[r2SCAN meta-GGA] Hf5FeS6 in P-31m (remark: not the ground state; doubtful: the cell and its end members may not have kept one structure): energy relative to the composition-weighted average of HfS and FeS in their P63/mmc forms = -22.31 meV atom⁻¹